First-principles data

[r2SCAN] Sc6AsP3S2 (space group C2/m): volume = 18.7 Å³/atom